Simulation summary

hydroxylated (-111) surface of monoclinic HfO2 with 2.3 terminal and 2.3 bridging OH groups per nm², surface Hf atom (bonded to 6 O, and to O of the adsorbate; 1.9 Å below the adsorbate-free surface's top heavy atom; one of 2 alike) beside intact adsorbed 2,2,6,6-tetramethyl-3,5-heptanedione (enol), coverage 0.57 per nm²
functional: r2SCAN on r2SCAN+rVV10 geometries
remark: at best metastable, as a reacted form is lower
net Bader charge of the hafnium atom in the ground state: 2.64 e
Bader charge on Hf in the core-hole state, including the charge of the hole: 2.78 e
initial-state ΔBE(Hf 4f7/2) range across like atoms (max − min): 0.11 eV

clean β-Ga2O3(010) surface, Hf atom (in Cl3Hf; bonded to 3 Cl, and to 3 O of the surface) of reacted HfCl4 (split into Cl3Hf (on Ga and O) and Cl (on Ga)), coverage 0.73 per nm²
functional: r2SCAN on r2SCAN+rVV10 geometries
remark: the surface is metastable, as it has a lower form; other products may be lower
net Bader charge of the hafnium atom in the ground state: 2.50 e
Bader charge on Hf in the core-hole state, including the charge of the hole: 2.57 e
core-hole-induced increase in the adsorbate's Bader electron count (overestimates CT): 0.53

amorphous W2C with one W atom replaced by Hf, mean over sites
functional: r2SCAN
remark: a learned potential made the glass
Hf Bader charge: 1.58 e
QTAIM atomic volume of Hf: 12.2 Å3
Hf magnetic moment: 0 Bohr magnetons
distance from Hf to its nearest neighbor: 2.27 Å

Ta5N6 (tantalum nitride) (P6_3/mcm, No. 193), Hf(i) migration
functional: r2SCAN
net atomic charge of Hf from Bader analysis, lowest-energy state: 2.33 e
Hf magnetic moment in the lowest-energy configuration: 0 Bohr magnetons
defect relaxation volume in the ground state: 10.8 Å3
shortest Hf-N distance in the lowest-energy state: 2.10 Å

O(2×2)/Ru(0001) surface with hcp-site O at 1/4 ML coverage, Hf atom (bonded to 4 N, and to O of the surface) of intact adsorbed Hf(NEt2)4, coverage 0.57 per nm²
functional: r2SCAN on r2SCAN+rVV10 geometries
net Bader charge of the hafnium atom in the ground state: 2.42 e
Bader charge on Hf in the core-hole state, including the charge of the hole: 2.40 e
core-hole-induced increase in the adsorbate's Bader electron count (overestimates CT): 0.66

PtAl2 (Fm-3m), Hf migration by the vacancy mechanism, on Al's site, paired with a vacancy of Al
functional: r2SCAN
q_Bader(Hf) at the transition state: 1.80 e
transition-state hafnium magnetic moment: 0 Bohr magnetons
relaxation volume ΔV_rel at the transition state: 4.0 Å3
d_min(Hf-Pt) at the TS: 2.60 Å
d_min(Hf-Al) at the TS: 3.04 Å